Calculated properties

Calculations on La3Ni4Si4 [Immm] (structure optimized with r2SCAN, axes chosen so that c > b > a) with PBEsol yield a ballistic-limit conductance per cross-sectional area, current crossing the (001) plane of 0.376 ×10¹⁵ S/m², a ballistic-limit conductance per cross-sectional area, current crossing the (100) plane of 0.571 ×10¹⁵ S/m², a ballistic-limit conductance per cross-sectional area, current crossing the (010) plane of 0.528 ×10¹⁵ S/m², a ballistic-limit conductance per cross-sectional area, current crossing the (110) plane of 0.542 ×10¹⁵ S/m², a ballistic-limit conductance per cross-sectional area, current crossing the (101) plane of 0.567 ×10¹⁵ S/m² and a ballistic-limit conductance per cross-sectional area, current crossing the (011) plane of 0.528 ×10¹⁵ S/m².
Calculations on Cl atom loss from gaseous BClBr2 to form BBr2 with ωB97M-V//ωB97X-D3(BJ) (remark: not checked against measurements) yield a BDE at 0 K of 5.13 eV.
With r2SCAN ΔSCF, we obtain for an O atom (neighbours Zn at 1.86 Å (which has 3 O), Zn at 1.90 Å (4 O), Zn at 1.94 Å (4 O); 3.28 Å from the defect) at an O vacancy (charge 0; the missing O was bonded to 1 In and 3 Zn; nearest metals In at 1.3 Å, Zn at 1.7 Å, Zn at 2.4 Å, Zn at 2.6 Å and Zn at 3.5 Å) in amorphous ternary oxide containing indium and zinc in a mole ratio of 1 to 2 (remark: not checked against measurements; a learned potential made the glass) an O 1s binding energy relative to the average for oxygen in the defect-free film of -0.35 eV.
With RPBE//r2SCAN+rVV10, we obtain for the reaction Zr(PMe3)* + PMe3(g) → Zr(PMe3)2* at the added Zr atom (originally bonded to 6 F) on β-ZrF4(100) + 1 ZrF4 unit (cell area 1.54 nm²) (remark: not checked against measurements; a state may be metastable) a reaction energy of ligand uptake of -0.39 eV.
With r2SCAN-D4//ωB97X-D3(BJ), we obtain for gaseous PHBr2 (name: dibromophosphine) (remark: this method's mean absolute error is over its lab check's limit) a vertical ionization potential of 9.52 eV.
Calculations on dissociation of adsorbed CH2C into adsorbed CHC and an adsorbed H atom on Si-terminated PtSi(011) (axes b < a < c) with rev-vdW-DF2 (remark: this method missed its lab check; the surface itself rearranges) yield a reaction barrier measured from the adsorbed reactant of 0.81 eV.
Calculations on tricarbonyl(trimethylenemethane)ruthenium adsorbed on a full inhibitor layer of pivalic acid (bound by tBuCOOH → C5H9O2* + ½ H2; 3.4 per nm²) on bare Cu(111) (1.48 nm² cell) with optB88-vdW//r2SCAN+rVV10 (remark: not checked against measurements) yield a molecular ΔE_ads (negative for binding) of -0.60 eV.
Calculations on a W atom (in Cl3W; bonded to 3 Cl, and to 3 Ru of the surface) of reacted WCl5 (split into Cl3W (on Ru) and 2 × Cl (on Ru)) on pristine Ru(0001) (surface concentration Γ = 0.99 nm⁻²) with r2SCAN+rVV10 (remark: other products may be lower) yield a minimum bond distance r_min(W–Cl) of 2.32 Å, a longest W–Cl bond of 2.43 Å, a min. W-Ru bond length (to surface) of 2.24 Å, a distance from W to the farthest surface Ru atom bonded to it of 2.88 Å and a height relative to the topmost heavy atom of the surface before adsorption of 2.0 Å.
Calculations on gaseous IrFCl⁺ (quintet, cation of: chlorofluoroiridium) with B2GP-PLYP-D3(BJ)//ωB97X-D3(BJ) (remark: the singlet is spin-contaminated, so the true gap may differ much) yield a spin-splitting energy E_singlet − E_quintet (no ZPE) of 0.59 eV.
Calculations on the aqueous binding of C2O4²⁻ to [Pd(H2O)4]²⁺ yielding [Pd(C2O4)(H2O)2] + 2 H2O (ligand, in any protonation state: oxalate) with ωB97M-V/SMD//B3LYP-D4 with 12 explicit outer waters plus a DLPNO-CCSD(T) correction found without them (remark: the same calculation in ωB97M-V/SMD missed its lab check; the method's mean absolute error on like measurements is 2.3 log units; a structure keeps a stray imaginary mode) yield a log₁₀ K_bind (25 °C) of 13.0.
Calculations on a C atom (in C7H9Ru; bonded to H, 2 C and Ru; one of 4 alike) of the adsorbed product of the step O-H* + Ru(EtCp)2 → O-Ru(EtCp)* + EtCpH on hydroxylated monoclinic HfO2(-111) surface (2.3 terminal OH/nm², 2.3 bridging OH/nm²) (surface concentration Γ = 0.76 nm⁻²) with r2SCAN ΔSCF on r2SCAN+rVV10 geometries (remark: its lab check passed, but had no case like this; the product may have lower forms) yield a C 1s BE (vs. E_vac of the adsorbate-free surface, one-point calibration to experiment) of 289.77 eV.
Calculations on Co diffusion by exchange with a vacancy in TiSi2 [Fddd] (substitutional on the Ti site, paired with V_Ti, lattice parameters a < b < c) with optB86b-vdW on r2SCAN geometries (remark: the same calculation in r2SCAN missed its lab check; a structure wasn't relaxed in its final electronic state; an upper bound) yield a diffusion activation energy at constant vacancy concentration of 3.64 eV.